formula, space group, system, theory, remark, result, measured
zinc-blende cadmium telluride(110) surface, #216, 11.7 Å film, PET-MAD-S 1.6 (machine-learned potential), -, specific surface energy 0.29 J/m2, -
zinc-blende indium phosphide, -, "neutral P on the In site, 32-atom cell", rVV10, -, theoretical maximum gap around the Fermi energy 0.406 eV; theoretical E_LUMO − E_HOMO 0.406 eV, "undoped InP (cubic, F-43m): band gap = 1.34 eV (293 K)"
NiPt5GeSi5, #6, -, DFT-LDA, doubtful: it includes the strain energy of another functional's geometry, formation energy -0.57 eV/atom, -
ordered GaP0.5Sb0.5, #156, "Pb incorporated on the Ga sublattice (next to 3 P and 1 Sb), 1 in 18", DFT (PBEsol), -, substitutional energy 1.18 eV, -
Ti2Ni2GeSi, P21/m, "(010) surface, 5.5 Å film", DFT (PBEsol), -, DOS near EF (about ±0.2 eV) 1.191 states/eV per atom, -
KCd13, #226, "Al incorporated on the Cd sublattice (12-fold site), 1 in 26", RPBE, doubtful: it includes the strain energy of another functional's geometry, substitutional energy 0.05 eV, -
ordered Sn0.5Si0.5, #216, -, DFT (PBEsol), -, volume per atom 26.9 A^3/atom, -
HfZrCN, #123, "neutral B interstitial, 32-atom cell", AM05, -, DOS near EF (about ±0.4 eV) 0.247 states/eV per atom, -
GeSnSi4N8, #6, -, WC, -, electron effective mass 0.46 m0, -
beta-gallium selenide, -, "nanosheet, 1 layer", DFT-LDA, -, electron effective mass 0.14 m0, -
W3S4Se2, #8, "nanosheet, 1 layer", optB88-vdW, -, theoretical E_gap 1.75 eV, -
ordered NbSe1.75Te0.25, #156, "Sc incorporated on the Nb sublattice (site 4 of 4), 1 in 12", PET-OMAD-S (machine-learned potential), doubtful: it includes the strain energy of another functional's geometry, substitutional energy -0.61 eV, -
MoCo3(111) surface, #221, 8.2 Å film, r2SCAN meta-GGA, doubtful, WF 4.98 eV, -
HfTi2GeO8, C222, -, DFT (PBE), -, volume per atom 12.3 A^3/atom, -
germanium phosphide, #12, "nanosheet, 2 layers", PBE+D3(BJ), -, average distance from each atom to its closest neighbor 2.356 Å; thickness between the outermost atoms 10.93 Å; avg. interlayer spacing 6.017 Å, -
Y3ScO6, R3, -, DFT (PBE), -, lattice constant a 5.696 Å; c 14.92 Å, -
CoAgAl2, P4/mmm, -, MACE-MPA-0 (machine-learned potential), -, volume per atom 13.8 A^3/atom, -
Mo3Ru, Fm-3m, -, DFT (PBE), -, DOS near EF (about ±0.4 eV) 1.338 states/eV per atom; G_VRH 84.81 GPa; VRH-averaged elastic modulus E 229.8 GPa; Hill-averaged Poisson ratio 0.355; longitudinal wave velocity of the polycrystalline aggregate 5.996 km/s; shear sound speed (polycrystalline) 2.842 km/s, -
CoPt2Ni(110) surface, #47, 8.6 Å film, BLYP, doubtful: it includes the strain energy of another functional's geometry, specific surface energy 1.25 J/m2, -
C38-type manganese aluminum germanide, -, -, DFT-LDA, -, DOS near EF (about ±0.2 eV) 0.636 states/eV per atom; spin polarization near the Fermi level -58.18 %; maximum local spin moment 1.676 μB, "ordered moment = 1.7 μB (Cu2Sb type, for Mn, M(I) site)"
ZnPTe3, #12, "nanosheet, 1 layer", HSE06 hybrid DFT, -, theoretical E_gap 1.21 eV, -
ZrTa2Ga9, #12, -, SevenNet-0 (machine-learned potential), -, G_VRH 22.97 GPa; VRH-averaged elastic modulus E 64.33 GPa, -
BaHfO2S, #99, "neutral O-site vacancy, 30-atom cell", HSE06@PBE, -, theoretical maximum gap around the Fermi energy 3.022 eV; theoretical E_LUMO − E_HOMO 1.063 eV, -
boron nitride, #187, "C incorporated on the N sublattice (site 1 of 2), 1 in 24", rVV10, -, substitutional energy 4.01 eV, -
manganese gallate, #227, "neutral Mn-site vacancy, 28-atom cell", DFT-LDA, "doubtful: the moment doesn't fit the electron count, so bands are partly filled on this k-mesh", total magnetization of the cell 5.984 μB; maximum local spin moment 4.532 μB, -
Sn4GeSeTe4, #8, "neutral Ge interstitial, 30-atom cell", RPBE, -, theoretical E_LUMO − E_HOMO 0.000 eV, -
Fe2Co(100) surface, #69, 5.6 Å film, DFT (PBEsol), -, average distance from each atom to its closest neighbor 2.327 Å; film thickness (nucleus to nucleus) 4.127 Å; minimum atomic pair distance r_min 2.316 Å, -
Y2ScInN4, #166, -, DFT-LDA, -, bulk modulus K 194 GPa, -
ordered Co2Si0.5Ge0.5(010) surface, #11, 3.7 Å film, DFT-LDA, -, net spin moment 0.78 μ_B/atom, -
BaPbSO6(110) surface, #216, 5.9 Å film, MACE-MPA-0 (machine-learned potential), "doubtful: the cells may differ in a second way, such as a distortion that only some of them made, so their differences needn't come from the stated change", specific surface energy 0.28 J/m2, -
Na3OCl, #221, "S incorporated on the Cl sublattice, 1 in 8", PBE+D3, -, total magnetization of the cell 1 μB; maximum local spin moment 0.203 μB, -
Mg6S4SeTe, P3m1, -, DFT (PBEsol), -, lattice constant a 4.124 Å; c 20.14 Å, -